formula	space group	case	theory	cell volume per atom [Å³/atom]
SrTaP₂O₈	C2/m, no. 12	(001)-plane biaxial strain: -2%	r2SCAN meta-GGA	13.3
CuAgGeS₂Te	P1, no. 1	-	SG4	22.1
La₄NiAl₃	Pmm2, no. 25	-	r2SCAN meta-GGA	27.7
Sc₂Te₂Se	Cc, no. 9	-	DFT (PBEsol)	27.2
Ga₂SeS₂	Cm, no. 8	-	r2SCAN meta-GGA	25.2
Cu₂SnBr₆	R-3, no. 148	at 4 GPa	HSE06+D3	23.9
Sc₂InN	P6₃/mmc, no. 194	-	PET-OMat-S (machine-learned potential)	17.4
Ta3Ga	Pmmn	-	r2SCAN meta-GGA	17.2